Calculated properties

Cu$_4$(SO$_4$)Se in P2$_1$/m, No. 11 was studied in r2SCAN+rVV10, where its magnetic moment per atom equals 0.00 μ_B/atom.